According to r2SCAN, a (10-10) slab of AlFe3 (thickness ≈ 9 Å, indexed as {10-10} in the underlying hexagonal cell) has a N(E) within ~0.2 eV of E_F of 0.655 states/eV per atom, a spin polarisation near the Fermi level of -32.55 % and a highest spin moment of any atom of 2.712 μ_B. According to PBEsol+D3, a TlSe-type GaInSe2(100) slab (thickness t = 12.2 Å) has a N(E) within ~0.2 eV of E_F of 0.164 states/eV per atom. At the HSE06 level, an Al3Sc3Si2Zn(10-10) slab (P-62m) (thickness t = 11.6 Å) shows a N(E) within ~0.2 eV of E_F of 0.239 states/eV per atom. At the HSE06 level, a CHf3N4Zr2(110) slab (I4mm) (thickness t = 6.8 Å) (remark: doubtful) shows a N(E) within ~0.2 eV of E_F of 0.196 states/eV per atom. According to BEEF-vdW, a Co6HfZn5(010) slab (Cmmm) (thickness t = 18.2 Å) has a N(E) within ~0.2 eV of E_F of 0.994 states/eV per atom. At the vdW-DF-C09 level, an AlLa2Pd6(0001) slab (R-3m) (thickness t = 5.8 Å) shows a N(E) within ~0.2 eV of E_F of 0.419 states/eV per atom. At the PBEsol level, an Al4InIr5(101) slab (P4/mmm) (thickness t = 8.8 Å) shows a N(E) within ~0.2 eV of E_F of 0.481 states/eV per atom. At the LDA level, a Ge4Ni(101) slab (P4/nbm) (thickness t = 7.6 Å) (remark: doubtful) shows a N(E) within ~0.2 eV of E_F of 0.309 states/eV per atom. At the r2SCAN+D3(BJ)-ATM level, a Cu2GaMg3Y3(10-10) slab (P-62m) (thickness t = 12.9 Å) shows a N(E) within ~0.2 eV of E_F of 0.690 states/eV per atom. At the PBEsol level, an AlGa2Zr(100) slab (I-4m2) (thickness t = 3.9 Å) (remark: doubtful) shows a N(E) within ~0.2 eV of E_F of 0.499 states/eV per atom. According to HSE06, AgAlSr2 (P21/m) has a N(E) within ~0.2 eV of E_F of 0.478 states/eV per atom. At the HSE06 level, a FeLa2RuSi4(010) slab (Amm2) (thickness t = 10.5 Å) shows a N(E) within ~0.2 eV of E_F of 0.302 states/eV per atom, a spin polarisation near the Fermi level of 7.75 % and a highest spin moment of any atom of 2.552 μ_B. At the HISS level, the (10-10) surface of PtNi2Al3 (P-3m1) (3.6 Å film) (remark: doubtful) shows a N(E) within ~0.2 eV of E_F of 0.417 states/eV per atom. According to r2SCAN+SOC, an AuPdSc2(110) slab (P4/mmm) (thickness t = 4.7 Å) has a N(E) within ~0.2 eV of E_F of 0.820 states/eV per atom. According to rev-vdW-DF2, a GePd4(100) slab (Cmmm) (thickness t = 4.0 Å) (remark: doubtful) has a N(E) within ~0.2 eV of E_F of 0.736 states/eV per atom. At the HSE06 level, a Pd3Sc2Y(101) slab (P4/mmm) (thickness t = 9.4 Å) shows a N(E) within ~0.2 eV of E_F of 0.459 states/eV per atom.